First-principles data

Crystal	Symmetry	System	Functional	Remark	Isotropic ³¹P hyperfine coupling a [MHz]	Axial ³¹P hyperfine coupling b (A∥ = a + 2b) [MHz]
zinc-blende GaP	F-43m	Mg on Ga's site next to Zn on Ga's site, charge -1, spin 1/2, about Cs symmetry, nucleus: P with 4 Ga at 2.35 to 2.37 Å, 3.73 Å from the atom with the most spin, mean of 2 alike	PBEsol on HSE06 geometries	probably depends on the cell's size; the isotropic part lacks core polarization; in a test radical the isotropic part was over 25% off the all-electron value	8.56	10.6
InP	-	Na_{In}, charge -1, spin 1/2, about C3v symmetry, nucleus: P with 3 In at 2.55 to 2.56 Å and 1 Na at 2.79 Å, with the most spin	PBEsol on HSE06 geometries	the isotropic part lacks core polarization; in a test radical the isotropic part was over 25% off the all-electron value	85.6	147